Bi2O3 [#146]; r2SCAN; formation energy: -1.1 eV atom⁻¹; vs observed: Bi2O3 (P21/c): formation enthalpy = -573.9 kJ/mol
YScO3 [#161]; diffusion Monte Carlo on cohesion (with LDA's fixed nodes, against r2SCAN); change in cohesive energy on going from DFT to diffusion QMC: 0.03 eV atom⁻¹
Sr2Sn [Pnma]; HSE06; calculated bandgap energy: 0.6 eV
Mo2TcO8 [C2/m]; r2SCAN+U; maximum magnetic moment on an individual atom: 1.49 μB; net magnetization: 0.00 T; FM stabilisation energy against the most favourable competing order: -96 meV per magnetic atom
chalcopyrite CdGeP2; r2SCAN; B_0: 74 GPa
Ti3CrC [P4/mmm]; r2SCAN; magnetic moment per atom: 0.0 μB/atom
CrSn2O6 [#18]; r2SCAN+U+rVV10 (remark: the magnetic order is undecided); magnetic moment per atom: 0.2 μB/atom
Zr8C4N3 [#12], (010) facet; r2SCAN; surface energy per unit area: 1.7 J/m2
V3BrF7 [P42/mmc]; a test of r2SCAN+U's magnetic order (no splitting calculated) (remark: not an altermagnet); mean AM spin splitting at the HSE06 level: 0.000 eV
TmPtScO5 [#1]; r2SCAN (remark: 4f moments left out); magnetic moment per atom: 0.0 μB/atom
NaCd6Al5As4S8 [#160]; r2SCAN+rVV10; mass density: 4.04 g/cm³; energy above the convex hull of competing phases: 30 meV atom⁻¹; cohesive energy: 3.51 eV atom⁻¹
Ni2FeCrO5 [#12]; r2SCAN+U; shear modulus of elasticity: 78 GPa; Young's modulus (Y): 205 GPa
Ba3Mn2Sc2Si2O5 [I4/mmm]; r2SCAN; shear modulus of elasticity: 47 GPa; Young's modulus (Y): 118 GPa
Mg2MoO4 [#227]; r2SCAN; cell volume per atom: 11 Å3/atom
Mo2O3 [Pbcn]; the RPA on the bulk modulus (on r2SCAN's orbitals); RPA bulk modulus: 295 GPa
V3Ni2Si [#227]; PBEsol; formation energy: -0.3 eV atom⁻¹
MnFeHfN3 [#160]; r2SCAN; mass density: 7.87 g/cm³; energy above the convex hull of competing phases: 69 meV atom⁻¹; cohesive energy: 5.66 eV atom⁻¹; DOS at the Fermi level: 0.40 per eV per atom
Zr4TaNbN6 [#187]; r2SCAN; cell volume per atom: 12 Å3/atom
CuNiCoFeO4 [P2/c]; r2SCAN+U; formation energy: -1.2 eV atom⁻¹
Sr2NiRhO6 [I4/m]; r2SCAN+U; B_0: 148 GPa
NiSc3O6 [Pa-3]; r2SCAN+U; magnetic moment per atom: 0.0 μB/atom
RuXeF7 [P21/c]; r2SCAN+rVV10; magnetic moment per atom: 0.0 μB/atom
PtGe3 [P-3m1]; r2SCAN; formation energy: -0.2 eV atom⁻¹
Na2HgSn [#194]; HSE06 with spin-orbit coupling; spin–orbit lowering of the HSE06 gap E_g: 0.00 eV; band gap calculated using HSE06 without spin–orbit coupling: 0.00 eV